Calculated properties

compound	case	theory	remark	Hf 4f7/2 binding energy (referenced to the vacuum level of the adsorbate-free surface, calibrated to one measured line) [eV]
bare (001) surface of monoclinic HfO<sub>2</sub>	surface Hf atom (bonded to 6 O; 0.9 Å below the adsorbate-free surface's top heavy atom) beside reacted AlMe2(OiPr) (split into C4H10AlO (on Hf and O) and CH3 (on Hf)), areal coverage of 0.95 per square nanometer	r2SCAN ΔSCF on r2SCAN+rVV10 geometries	its lab check passed, but had no case like this; the surface is metastable, as it has a lower form; its calibration, in a metal, may not carry over; other products may be lower; less sure for a transition metal in a compound	22.21